Calculations on Bi2S3 in P2_1/m with PBEsol0 yield an onset of strong absorption (10 per μm) of 3.004 eV, a reflectance at 589 nm of 29.18 %, a refractive index at 589 nm of 3.349, an extinction coefficient at 589 nm of 0.000, a refractive index at 193 nm of 0.991 and an extinction coefficient at 193 nm of 2.174. With r2SCAN, we obtain for Ti2W7 in P-3m1 a volume of 15.9 Å³ per atom.